With r2SCAN, we obtain for an In atom (bonded to 5 O; 3.88 Å from the defect) at interstitial H (charge +1; as a hydroxyl; nearest metals Zn at 2.4 Å, Zn at 2.5 Å, In at 2.7 Å, Ga at 3.5 Å and In at 3.6 Å) in amorphous InGaZnO4 of low density (5.24 g/cm³) (remark: not checked against measurements; a learned potential made the glass; without the cell's charged background, about 0.2 eV higher per unit of positive charge; with the core hole its sign may differ) an initial-state indium 1s core-electron binding energy minus its mean value in the film without defects of 0.01 eV and an initial-state In 1s core-level shift (CLS) from the same atom's binding energy in the pristine structure of 0.04 eV.